When Al3PN2 (space group P3m1) is calculated with PET-OMAD-S (machine-learned potential), the lowest optical-branch frequency at the BZ center (negative for an imaginary mode) is 133.1 cm^-1. When KNaLiAlH6 (space group F-43m) is calculated with r²SCAN, the heat of formation is -0.32 eV/atom. When MgAg5 (space group P-62m) is calculated with r²SCAN, the ρ is 8.958 g/cm³, the nearest-neighbor distance averaged over all atoms is 2.903 Å, the lattice parameter a is 5.028 Å, the lattice parameter c is 4.772 Å and the mean distance between the silver site and the 12 closest atoms is 2.909 Å. We ran PBEsol on NbSn (space group P213) and found that its computed band gap is 0.00 eV. We ran LDA on BaSrZnAg (space group F-43m) and found that its heat of formation is -0.17 eV/atom. When Ti3MgC (space group Pm-3m) is calculated with PET-OMAD-S (machine-learned potential), the heat of formation is -0.39 eV/atom. We ran LAK on Sr2PbO4 (space group Cmce) and found that its m_e* is 0.54 mₑ. We ran PBEsol on ZrTaNbRu3 (space group P4mm) and found that its bulk modulus B is 224 GPa.